Calculations on a (110)-oriented surface of MoGeO4 (space group I4_1md, No. 109) (6.8-Å-thick slab) with r²SCAN yield an E_vac − E_VBM of 5.80 eV. Calculations on a (11-20)-oriented surface of Sc2BiTe (space group R-3m, No. 166) (4.2-Å-thick slab) with HSE06 yield a mean density of states in a window of roughly ±0.2 eV centred on EF of 0.556 states/eV per atom. With r2SCAN+D3(BJ)-ATM+SOC, we obtain for a (001)-oriented surface of Pt4In (space group Imma, No. 74) (20.8-Å-thick slab) an electron work function of 4.68 eV. Calculations on NbWCo10Pt2Al2 (space group Imm2, No. 44) with PET-OMat-S (machine-learned potential) yield a transverse elastic wave velocity in the polycrystal of 2.619 km/s and a Debye temperature (elastic) of 378.3 K. With GGA-PBEsol, we obtain for Pd substituting for Pt in PtAu3 (space group P-6m2) (1 in 9) (remark: doubtful) a mean density of states in a window of roughly ±0.4 eV centred on EF of 0.412 states/eV per atom. With SCAN+rVV10, we obtain for Al8AsP3Sb4 (space group R-3m, No. 166) (remark: doubtful: it includes the strain energy of another functional's geometry) an energy of mixing ΔE_mix (reference states: Al2AsSb and Al2PSb, both in space group R-3m) of 2.997 meV per atom. Calculations on the neutral point defect Ac_i in Ac4CoCl5 (space group C2/m, No. 12) (periodic cell with 30 atoms) with MVS (remark: doubtful) yield a net magnetic moment of the simulation cell (spin only) of 1.048 μB. Calculations on Ti4VBi2 (space group I4/mcm) with HSE06 yield a calculated bandgap energy of 0.00 eV. With vdW-DF2, we obtain for a (001)-oriented surface of NbW2Mo8 (space group C2/m, No. 12) (11.9-Å-thick slab) a calculated bandgap energy of 0.00 eV. With r²SCAN, we obtain for Al3Ga3N2P3As (space group Cm) a volume per atom of 17.0 Å³/atom. With PET-OMat-S (machine-learned potential), we obtain for a neutral C vacancy (site 1 of 2) in Ti6TaSiC4 (space group P-6m2) (48-atom cell, from the pure elements) a defect formation energy of 2.38 eV. With HSEsol, we obtain for a freestanding sheet of HfTiSe4 an E_vac − E_VBM of 5.79 eV. With HSE12s, we obtain for the (11-20) surface of Cs2LiCrBr6 (space group P-3m1) (11.2 Å film) a calculated bandgap energy of 2.74 eV. Calculations on theta-tantalum(III) nitride with optB88-vdW yield a mean density of states in a window of roughly ±0.4 eV centred on EF of 0.058 states/eV per atom. With r²SCAN, we obtain for a (311)-oriented surface of tellurium (Te) (space group Pm-3m, No. 221) (10.5-Å-thick slab) (remark: doubtful: the cells may differ in a second way, such as a distortion that only some of them made, so their differences needn't come from the stated change) a surface formation energy of 0.16 J/m². With HSE06, we obtain for Hf4C2SiGe (space group P-6m2, No. 187) a mean density of states in a window of roughly ±0.4 eV centred on EF of 0.305 states/eV per atom. Calculations on the point defect Al_B in Sc2Rh4Cu2B (space group I4/mmm, No. 139) (1 out of 4) with HISS yield a mean density of states in a window of roughly ±0.4 eV centred on EF of 0.179 states/eV per atom. With GGA-PBEsol, we obtain for a (100)-oriented surface of LaBiO2Te (space group I4mm, No. 107) (6.1-Å-thick slab) an E_vac − E_VBM of 4.48 eV. With BEEF-vdW, we obtain for the neutral point defect Ag_Cu in Ag4Cu (space group I4/mmm, No. 139) (periodic cell with 25 atoms) a mean density of states in a window of roughly ±0.4 eV centred on EF of 0.273 states/eV per atom. Calculations on Ti8Co5Ir3 (space group I4/mmm, No. 139) with GGA-PBEsol yield an E_form of -0.58 eV per atom. With GGA-PBEsol, we obtain for the point defect Ag_Ir in Ti4MnIr (space group P4/mmm, No. 123) (1 out of 4) a mean density of states in a window of roughly ±0.4 eV centred on EF of 1.195 states/eV per atom and a maximum atom-resolved spin moment of 0.000 μB. With r²SCAN, we obtain for the (001) surface of Co8Au (space group I4/mmm) (7.1 Å film) an electron work function of 4.47 eV. With r2SCAN+rVV10, we obtain for CrCdO6I (space group P312, No. 149) (remark: not the ground state) a maximum atom-resolved spin moment of 2.516 μB. Calculations on FrLi3S2 (space group P-3m1, No. 164) with HSE06 yield a photon energy at which the absorption coefficient reaches 10 μm⁻¹ of 4.520 eV, a power reflection coefficient at 589 nm of 7.185 %, a refractive index at 589 nm of 1.732, an extinction coefficient κ (λ = 589 nm) of 0.000, a refractive index at 193 nm of 1.123 and an extinction coefficient κ (λ = 193 nm) of 0.835.